DFT results

* clean cobalt (0001) surface, ordered monolayer of the phosphonic acid C12H24F3O3P (R-PO(OH)2 → RPO3H* + ½ H2, R = 12,12,12-trifluorododecyl), 4.76 molecules per nm², 1 per cell: BEEF-vdW on rev-vdW-DF2 geometries (remark: not checked against measurements; uncertain by about 0.2 μB) change in the ferromagnetic slab's spin moment on coating 0.1 μB per molecule
* clean nickel (111) surface, ordered monolayer of the phosphonic acid C7H9O3P (R-PO(OH)2 → RPO3H* + ½ H2, R = benzyl), 3.21 molecules per nm², 1 per cell: BEEF-vdW on rev-vdW-DF2 geometries (remark: not checked against measurements; uncertain by about 0.2 μB) change in the ferromagnetic slab's spin moment on coating 0.2 μB per molecule